DFT results

Compound; Theory; Formation energy relative to the atom in crystalline Si [eV]
C migration along the NH–Si⁴⁺–O pathway (NH in place of O) at the Si(110)/SiO2 interface under -3.5% strain (model B, around site 17, Si–O–Si bond angles of 136° and 130°); HSE06 (CP2K, on a learned potential's structure); 2.81